Task: estimate the DFT-r2SCAN result for the (010) surface of Co3Ni8 (space group C2/m).
Answer: surface energy σ 2.55 J m-2

Task: estimate the r2SCAN+rVV10 result for the (021) surface of TmSb15Br48 (space group Cm).
Answer: surface energy σ 0.19 J m-2

Task: estimate the DFT-r2SCAN result for the (110) BaAuO$_2$ surface (space group C2/m, No. 12) (remark: may be polar).
Answer: surface energy σ 1.02 J m-2

Task: estimate the DFT-r2SCAN result for the (031) Gd$_3$Ni$_2$Ga$_9$ surface (space group Immm, No. 71).
Answer: surface energy σ 1.22 J m-2

Task: estimate the DFT-r2SCAN result for the (10$\bar{1}$2) LaFeTeO$_6$ surface (space group P$\bar{3}$1c, No. 163).
Answer: surface energy σ 0.99 J m-2

Q: What does DFT-r2SCAN give for the (111) surface of Gd2Hf2O7 (space group Fd-3m)?
A: The surface energy σ is 1.17 J m-2.

Task: estimate the r2SCAN+rVV10 result for the (100) surface of Na2Se2O7 (space group P-1).
Answer: surface energy σ 0.26 J m-2

Task: estimate the DFT-r2SCAN result for the (001) HfVGe surface (space group I4/mmm, No. 139).
Answer: surface energy σ 2.05 J m-2

Q: What does DFT-r2SCAN give for the (11$\bar{2}$0) Ta$_2$Mo$_5$ surface (space group R$\bar{3}$m, No. 166)?
A: The surface energy σ is 3.04 J m-2.

Q: What does DFT-r2SCAN give for the (01$\bar{1}$2) Nb$_2$C surface (space group P$\bar{3}$m1, No. 164)?
A: The surface energy σ is 2.70 J m-2.

Task: estimate the DFT-r2SCAN result for the (111) Sr$_2$Zn$_5$Si$_3$ surface (space group P4mm, No. 99).
Answer: surface energy σ 0.98 J m-2

Q: What does DFT-PBEsol give for the (100) Hf$_6$Ni$_8$Be$_{15}$ surface (space group Fm$\bar{3}$m, No. 225) (no spin)?
A: The surface energy σ is 2.48 J m-2.